Calculated properties

Li4Mn3CoO8 in P2; r2SCAN meta-GGA; net magnetic moment μ 0.25 μB/atom